Calculated properties

DFT (PBEsol) gives the Ta3B2(101) surface (P4/mbm, #127) (thickness t = 7.2 Å) a computed band gap of 0.0 eV. HSE06 hybrid DFT predicts that the (11-20) surface of Pb4CdSTe4 (R-3m) (4.4 Å film) has a computed band gap of 1.9 eV. r2SCAN+rVV10 predicts that Cu2Ni3Ru2 (R-3m, #166) has a computed band gap of 0.0 eV. rMS-RPBEl predicts that the BiNiLa(110) surface (F-43m, #216) (thickness t = 11.7 Å) (remark: doubtful: the gap is so narrow that the bands may be crossed or inverted) has a computed band gap of 0.1 eV. HSE06 hybrid DFT gives a (10-10) slab of AlGa2Pd2 (about 11 Å thick, orientation given in the ordered crystal's axes, with zinc in place of the outermost gallium) a computed band gap of 0.0 eV. MN15 gives ZrZnAg2Se4 (Fmm2, #42) a computed band gap of 3.4 eV. r2SCAN+SOC predicts that Ag2CuGa2 (I4mm) has a computed band gap of 0.0 eV. HSE06 hybrid DFT predicts that VMoSeTe3 (C2/m, #12) has a computed band gap of 0.0 eV. HSE06 hybrid DFT gives the GaCsH4(100) surface (Pnma, #62) (thickness t = 4.9 Å) (remark: doubtful: the cells may differ in a second way, such as a distortion that only some of them made, so their differences needn't come from the stated change) a computed band gap of 5.9 eV. HSE06 hybrid DFT predicts that ordered ZnGa1.5Al1.5 (C2/m, #12) has a computed band gap of 0.0 eV. HSE06 hybrid DFT gives the ordered In0.5Ga0.5P(11-20) surface (R-3m, #166) (thickness t = 4.0 Å) a computed band gap of 1.2 eV. Experiment gives In0.5Ga0.5P (phase not stated) a band gap of 1.83 eV (p-type). r2SCAN meta-GGA gives the (11-20) surface of CaZrO3 (R3c) (11.3 Å film) a computed band gap of 4.4 eV. HSE06 hybrid DFT gives the InGeO3(10-10) surface (P-31m, #162) (thickness t = 18.5 Å) a computed band gap of 2.6 eV. MN12-SX predicts that ZnCu2GeS4 (Fmm2, #42) has a computed band gap of 1.5 eV. As measured, ZnCu2GeS4 (wurtz-stannite, Pmn21) has a band gap of 2.07 eV (indirect, E parallel to a, extrapolated to 0 K, polarised optical absorption). HSE06 hybrid DFT predicts that the InPd2Mg3(110) surface (P4/mmm, #123) (thickness t = 8.7 Å) has a computed band gap of 0.0 eV. HSE12 predicts that the ordered In0.8Al0.2As0.6Sb0.4(11-20) surface (R3m, #160) (thickness t = 6.5 Å) has a computed band gap of 1.0 eV. SCAN+rVV10 predicts that ordered Mn3Si1.5Ge0.5 (R3m, #160) has a computed band gap of 0.0 eV. r2SCAN+rVV10 gives the L21 GaNi2Hf(110) surface (thickness t = 8.5 Å) a computed band gap of 0.0 eV. r2SCAN meta-GGA predicts that the AuPt2Te3(0001) surface (P-3m1, #164) (thickness t = 10.2 Å) has a computed band gap of 0.0 eV. HSE06 hybrid DFT gives the (11-20) surface of Ti2InS (R3m) (8.4 Å film) a computed band gap of 0.0 eV. DFT (PBEsol) gives the (010) surface of Mg5VRh6 (Cmmm) (19.4 Å film) a computed band gap of 0.0 eV. HSE06 hybrid DFT predicts that the Cu5CoY6(001) surface (Immm, #71) (thickness t = 14.4 Å) has a computed band gap of 0.0 eV. HISS gives the (010) surface of Tl2HgSe2 (Pbam) (17.1 Å film) a computed band gap of 1.4 eV. HSE06 hybrid DFT gives the CsGeBiBr6(11-20) surface (P312, #149) (thickness t = 3.6 Å) a computed band gap of 3.3 eV. HSE06 hybrid DFT predicts that HfWTe3S (Cm, #8) has a computed band gap of 0.0 eV. HSE06 hybrid DFT gives the (010) surface of Ag2HgSiSe3Te (Cm) (16.7 Å film) a computed band gap of 1.5 eV. DFT (PBEsol) predicts that CaMg2Hg3O6 (C2/m) (remark: doubtful) has a computed band gap of 2.1 eV. HISS predicts that the TiZr2Si2(100) surface (P4/mbm, #127) (thickness t = 10.2 Å) has a computed band gap of 0.0 eV. r2SCAN meta-GGA gives a (100) slab of PdRh2La2 (approximately 9 Å thick, indexed in the unit cell of the ordered structure) a computed band gap of 0.0 eV. HSE06 hybrid DFT gives SnPd2BaSb (P2_1/m, #11) a computed band gap of 0.0 eV. r2SCAN meta-GGA gives CuNiO2 (C2/m) (remark: doubtful) a computed band gap of 0.3 eV. In the lab, CuNiO2 (phase not stated) shows a band gap of 2.4 eV (sol-gel film, grain size 115 nm). vdW-DF2 gives the GaSiO3(10-11) surface (P-31m, #162) (thickness t = 10.1 Å) a computed band gap of 3.0 eV.